First-principles data

* ordered VS$_{1.5}$Se$_{0.5}$ (space group P3m1): LDA (VWN) total magnetic moment per atom 0.00 Bohr magnetons per atom
* Ag$_2$Cr$_3$TaS$_8$ (space group R$\bar{3}$m), ++− spin pattern: MVS total magnetic moment per atom 0.21 Bohr magnetons per atom
* Fe$_3$Mn$_2$PdNi$_6$ (space group Pmm2): HSE06 (remark: doubtful: the cell isn't fully relaxed) total magnetic moment per atom 1.91 Bohr magnetons per atom
* MnFe$_3$Co$_2$Pt$_4$ (space group Pmm2): HSE03 total magnetic moment per atom 1.98 Bohr magnetons per atom